Calculated properties

Q: What does hybrid DFT (HSE06) give for Zn3CdSSe2Te (Pm) (remark: doubtful: it includes the strain energy of another functional's geometry)?
A: The Cd4SSe2Te–Zn4SSe2Te mixing energy (Amm2 endmembers as reference) is 17.10 meV atom⁻¹.